[GFN1-xTB (tight binding)] Al2InP2As [#8]: shear modulus (Hill average) = 27.81 GPa, Young's modulus (Hill average) = 73.20 GPa, highest zone-centre vibration of the computed cell = 405.7 cm⁻¹, energy of mixing from In3P2As and Al3P2As in the Cm structure = -189.2 meV/atom
[MACE-MPA-0 (machine-learned potential)] TaNb [Pm-3m]: shear modulus (Hill average) = 20.13 GPa, Young's modulus (Hill average) = 58.16 GPa, energy of mixing from Nb and Ta in the Im-3m structure = -3.787 meV/atom, Poisson's ratio (Hill average) = 0.444, longitudinal speed of sound in a polycrystal = 4.016 km/s, transverse speed of sound in a polycrystal = 1.272 km/s
[Stillinger-Weber (force field)] CdHgSTe [#156]: shear modulus (Hill average) = 20.67 GPa, Young's modulus (Hill average) = 54.63 GPa, elastic constant C11 = 78.81 GPa, elastic constant C12 = 39.48 GPa, elastic constant C13 = 34.36 GPa, elastic constant C33 = 85.62 GPa
[PET-OMAD-S (machine-learned potential)] PbGeBi2Te5 [#1]: shear modulus (Hill average) = 15.74 GPa, Young's modulus (Hill average) = 40.05 GPa, highest zone-centre vibration of the computed cell = 149.8 cm⁻¹, Poisson's ratio (Hill average) = 0.273, longitudinal speed of sound in a polycrystal = 2.593 km/s, transverse speed of sound in a polycrystal = 1.450 km/s
[SevenNet-l3i5 (machine-learned potential)] Mg2ZnCd3O6 [#8]: shear modulus (Hill average) = 29.83 GPa, Young's modulus (Hill average) = 81.69 GPa, highest zone-centre vibration of the computed cell = 540.7 cm⁻¹, energy of mixing from MgZn2O3 and MgCd2O3 in the Cm structure = 9.997 meV/atom
[rigid-ion Morse (force field)] Mg2TiSn3O10 [Cm]: shear modulus (Hill average) = 72.32 GPa, Young's modulus (Hill average) = 187.4 GPa, highest zone-centre vibration of the computed cell = 837.9 cm⁻¹, energy of mixing from MgTi2O5 and MgSn2O5 in the Cmcm structure = 8.713 meV/atom, Poisson's ratio (Hill average) = 0.296, longitudinal speed of sound in a polycrystal = 7.043 km/s
[LDA] Si5C3 [P-43m] (remark: doubtful): shear modulus (Hill average) = 116.8 GPa, Young's modulus (Hill average) = 285.2 GPa, Poisson's ratio (Hill average) = 0.221, Vickers hardness (empirical estimate) = 17.63 GPa, longitudinal speed of sound in a polycrystal = 10.49 km/s, transverse speed of sound in a polycrystal = 6.276 km/s
[SevenNet-0 (machine-learned potential)] Fe3Co4Ni5 [Pm]: shear modulus (Hill average) = 46.37 GPa, Young's modulus (Hill average) = 125.9 GPa, Poisson's ratio (Hill average) = 0.357
[PET-OMat-S (machine-learned potential)] Li4Zn4As3P [P-43m]: shear modulus (Hill average) = 49.78 GPa, Young's modulus (Hill average) = 118.9 GPa, highest zone-centre vibration of the computed cell = 372.6 cm⁻¹, energy of mixing from LiZnP and LiZnAs in the F-43m structure = 3.432 meV/atom, Poisson's ratio (Hill average) = 0.194, longitudinal speed of sound in a polycrystal = 5.473 km/s
[SevenNet-0 (machine-learned potential)] RuPdGe2 [P21]: shear modulus (Hill average) = 17.51 GPa, Young's modulus (Hill average) = 49.49 GPa, Poisson's ratio (Hill average) = 0.413, longitudinal speed of sound in a polycrystal = 3.503 km/s, transverse speed of sound in a polycrystal = 1.350 km/s, elastic Debye temperature = 183.8 K
[MACE-MPA-0 (machine-learned potential)] Mo2AsP [Pmn21]: shear modulus (Hill average) = 114.0 GPa, Young's modulus (Hill average) = 289.7 GPa, Poisson's ratio (Hill average) = 0.270, longitudinal speed of sound in a polycrystal = 6.707 km/s, transverse speed of sound in a polycrystal = 3.765 km/s, elastic Debye temperature = 501.8 K
[GGA-PBEsol] Al3InN4 [#215]: shear modulus (Hill average) = 95.91 GPa, Young's modulus (Hill average) = 244.8 GPa, energy of mixing from AlN and InN in the F-43m structure = 48.41 meV/atom, Poisson's ratio (Hill average) = 0.276, Vickers hardness (empirical estimate) = 14.48 GPa, longitudinal speed of sound in a polycrystal = 8.293 km/s
[GGA-PBEsol] Sb4SeTe5 [#12]: shear modulus (Hill average) = 23.50 GPa, Young's modulus (Hill average) = 58.27 GPa, Poisson's ratio (Hill average) = 0.240, longitudinal speed of sound in a polycrystal = 3.243 km/s, transverse speed of sound in a polycrystal = 1.897 km/s, elastic Debye temperature = 200.2 K
[GGA-PBEsol] In5P3Sb2 [R3m]: shear modulus (Hill average) = 24.60 GPa, Young's modulus (Hill average) = 64.06 GPa, elastic constant C11 = 90.27 GPa, elastic constant C12 = 38.31 GPa, elastic constant C13 = 31.65 GPa
[EAM (force field)] Ti2TaMo3 [#65]: shear modulus (Hill average) = 79.19 GPa, Young's modulus (Hill average) = 208.2 GPa
[SevenNet-l3i5 (machine-learned potential)] Fe2CoNiB4 [Pm]: shear modulus (Hill average) = 85.91 GPa, Young's modulus (Hill average) = 229.3 GPa